Computed values

We ran r²SCAN on Sr2ZrNbO6 (strontium zirconium niobium oxide) [P4/mmm] and found that its electronic density of states at the Fermi level N(EF) is 0.13 per eV per atom. We ran r²SCAN on Sc6AsS3 [P2_1/m] (remark: metallic, and in good metals electrons carry most of the heat) and found that its Wiedemann–Franz estimate of κe at T = 300 K is 5.0 W/(m K), its K/G is 1.77, its longitudinal speed of sound is 6.42 km/s, its transverse sound velocity is 3.64 km/s, its average speed of sound is 4.05 km/s, its T_Debye is 447 K and its glass limit of κ_lat is 1.0 W/(m K). When Mg5Pd4Al [P4/mmm] is calculated with r²SCAN, the average Bader volume of Mg is 5.6 Å3, the average Bader volume of Pd is 26.7 Å3 and the average Bader volume of Al is 27.6 Å3. When C5H8N4O6 [P-1] is calculated with r2SCAN+rVV10, the electron effective mass is 3.70 m₀. When intermetallic Ca2Ir3Al [P6_3/mmc] is calculated with r²SCAN, the V/N is 17.7 Å³/atom. We ran r²SCAN on Er2CrS4 (erbium chromium sulfide) [Pca2_1] and found that its mh* along b is 1.5 m₀, its hole effective mass along the a axis is 3.7 m₀ and its hole mass parallel to the c-axis is 4.3 m₀. We ran r²SCAN on intermetallic MgCo [Fd-3m] and found that its electronic density of states at the Fermi level N(EF) is 0.75 per eV per atom. We ran r²SCAN on Sr2InRhO6 [P21/c] and found that its stiffness coefficient c44 is 67.3 GPa, its stiffness coefficient c55 is 66.9 GPa, its stiffness coefficient c66 is 71.6 GPa, its stiffness coefficient c15 is -6.0 GPa, its stiffness coefficient c25 is 3.5 GPa and its stiffness coefficient c35 is -0.8 GPa.